Formula & Space group & System & Theory & Electronic density of states near the Fermi level (within about 0.4 eV) [states/eV per atom] \\
\hline
Zr4Ti3N7 & P-1 & neutral Ti vacancy (site 2 of 2), 28-atom cell & r2SCAN meta-GGA & 0.308 \\